First-principles data

RPBE predicts that NdCoSi2 [Cmcm] (remark: −1.56 eV and −1.21 eV on other faces) has an OH adsorption energy (RPBE) of -0.80 eV.